DFT results

With DFT-r2SCAN, we obtain for Pt₃Zn₂O₈ in R-3m a crystal density of 9.23 g/cm³, a signed distance to the hull of all other phases (positive above) of 45 meV atom⁻¹ and a cohesion energy of 4.19 eV atom⁻¹. With DFT-r2SCAN, we obtain for Zn₄CsAs₃ in P-43m a crystal density of 4.88 g/cm³, a signed distance to the hull of all other phases (positive above) of 165 meV atom⁻¹ and an electronic DOS g(E_F) of 0.16 per eV per atom. Calculations on TiZrGe in I4/mmm with DFT-r2SCAN yield a crystal density of 6.41 g/cm³, a cohesion energy of 5.58 eV atom⁻¹ and an electronic DOS g(E_F) of 0.45 per eV per atom. Calculations on Ta₂TiSe₆ in P-31m with optB86b-vdW yield a crystal density of 7.50 g/cm³, a signed distance to the hull of all other phases (positive above) of 8 meV atom⁻¹ and an electronic DOS g(E_F) of 0.49 per eV per atom. With DFT-r2SCAN, we obtain for PdZr₆Sb₂ in P-62m a crystal density of 7.53 g/cm³, a signed distance to the hull of all other phases (positive above) of -23 meV atom⁻¹, a cohesion energy of 5.50 eV atom⁻¹ and an electronic DOS g(E_F) of 0.67 per eV per atom. With r²SCAN+rVV10, we obtain for NbTe₂ in R-3m a crystal density of 6.97 g/cm³, a signed distance to the hull of all other phases (positive above) of 38 meV atom⁻¹, a cohesion energy of 4.44 eV atom⁻¹ and an electronic DOS g(E_F) of 0.58 per eV per atom. In experiments on NbTe2 (hexagonal), the density is 7.6 g/cm³ (298 K). With r²SCAN+rVV10, we obtain for ScAgTl₂F₆ in Fm-3m a crystal density of 6.72 g/cm³, a signed distance to the hull of all other phases (positive above) of 15 meV atom⁻¹ and a cohesion energy of 4.47 eV atom⁻¹. Calculations on Pr₃CBr₅ in P-1 with r²SCAN+rVV10 yield a crystal density of 4.98 g/cm³ and a signed distance to the hull of all other phases (positive above) of -5 meV atom⁻¹. With DFT-r2SCAN, we obtain for AuTlPb in Fmmm a crystal density of 12.88 g/cm³, a signed distance to the hull of all other phases (positive above) of 20 meV atom⁻¹, a cohesion energy of 2.83 eV atom⁻¹ and an electronic DOS g(E_F) of 0.38 per eV per atom. Calculations on ScHO in R-3m with DFT-r2SCAN yield a crystal density of 3.40 g/cm³. With r²SCAN+D4, we obtain for HgCuSCl in Pmma a crystal density of 6.18 g/cm³ and a signed distance to the hull of all other phases (positive above) of 15 meV atom⁻¹. In the lab, HgCuSCl (orthorhombic) shows a density of 6.16 g/cm³ (295 K, from X-ray cell). With DFT-r2SCAN, we obtain for CaAlSiO4(OH) in P212121 a crystal density of 3.43 g/cm³, a signed distance to the hull of all other phases (positive above) of -1 meV atom⁻¹ and a cohesion energy of 5.93 eV atom⁻¹. In experiments on CaAlSiO4(OH) (P212121), the density is 3.42 g/cm³ (vuagnatite, calculated from unit cell, X-ray density). With DFT-r2SCAN, we obtain for La₃O₆B in Pmn2₁ a crystal density of 4.78 g/cm³ and a cohesion energy of 6.88 eV atom⁻¹. Calculations on NbTlOBr₄ in C2 with r²SCAN+rVV10 yield a crystal density of 5.55 g/cm³, a signed distance to the hull of all other phases (positive above) of -24 meV atom⁻¹ and a cohesion energy of 3.97 eV atom⁻¹. With DFT-r2SCAN, we obtain for MoNbSeS₂ in P-1 a crystal density of 5.98 g/cm³, a signed distance to the hull of all other phases (positive above) of 55 meV atom⁻¹, a cohesion energy of 5.09 eV atom⁻¹ and an electronic DOS g(E_F) of 0.32 per eV per atom. With r²SCAN+rVV10, we obtain for PtRbCsC₂ in P-3m1 a crystal density of 5.34 g/cm³, a signed distance to the hull of all other phases (positive above) of 8 meV atom⁻¹ and a cohesion energy of 4.76 eV atom⁻¹. Calculations on Ag₂Cs₂Cl in P4/mmm with r²SCAN+rVV10 yield a crystal density of 5.33 g/cm³, a signed distance to the hull of all other phases (positive above) of 120 meV atom⁻¹, a cohesion energy of 2.65 eV atom⁻¹ and an electronic DOS g(E_F) of 0.25 per eV per atom. Calculations on LiMgBN2 in I-4m2 with DFT-r2SCAN yield a crystal density of 1.85 g/cm³, a signed distance to the hull of all other phases (positive above) of -17 meV atom⁻¹ and a cohesion energy of 4.89 eV atom⁻¹. In experiments on LiMgBN2 (tetragonal), the density is 1.81 g/cm³ (X-ray density). Calculations on PtO₂ in C2/m with DFT-r2SCAN yield a crystal density of 11.32 g/cm³, a signed distance to the hull of all other phases (positive above) of 18 meV atom⁻¹ and a cohesion energy of 4.39 eV atom⁻¹. In experiments on PtO2 (phase not stated), the density is 10200 kg/m³ (298 K). With DFT-r2SCAN, we obtain for BaKN in F-43m a crystal density of 4.32 g/cm³, a signed distance to the hull of all other phases (positive above) of 350 meV atom⁻¹ and a cohesion energy of 2.63 eV atom⁻¹. With DFT-r2SCAN, we obtain for HgZnS₄C₄N₄ in I-4 a crystal density of 2.91 g/cm³, a signed distance to the hull of all other phases (positive above) of 273 meV atom⁻¹ and a cohesion energy of 4.43 eV atom⁻¹. With DFT-r2SCAN, we obtain for LuAg2ScO4 in P2/m a crystal density of 7.07 g/cm³, a signed distance to the hull of all other phases (positive above) of 10 meV atom⁻¹ and a cohesion energy of 5.66 eV atom⁻¹. With r²SCAN+rVV10, we obtain for β-In₂CdSe₄ in I-4 a crystal density of 5.46 g/cm³, a signed distance to the hull of all other phases (positive above) of -25 meV atom⁻¹ and a cohesion energy of 3.20 eV atom⁻¹. In experiments on In2CdSe4 (I-4), the density is 5.54 g/cm³ (β). Calculations on LiNbO3-type MgGeO₃ with DFT-r2SCAN yield a crystal density of 5.09 g/cm³, a signed distance to the hull of all other phases (positive above) of 79 meV atom⁻¹ and a cohesion energy of 5.09 eV atom⁻¹. Measurements on MgGeO3 (ilmenite, R-3) find a density of 4.97 g/cm³.